Simulation summary

Mn3FeNi2 (P4/mmm, no. 123) by MEAM (force field) (remark: without LO-TO splitting) -> highest zone-center phonon frequency 301 cm⁻¹
LaH2Cl (R-3m) by rev-vdW-DF2 (remark: without LO-TO splitting) -> highest zone-center phonon frequency 1134 cm⁻¹
Ru5Pt2Si2Ge2 (P3m1) by PET-OMat-S (machine-learned potential) (remark: without LO-TO splitting) -> highest zone-center phonon frequency 335 cm⁻¹
BaB2GeO6 (R-3, no. 148) by SevenNet-l3i5 (machine-learned potential) (remark: without LO-TO splitting) -> highest zone-center phonon frequency 1193 cm⁻¹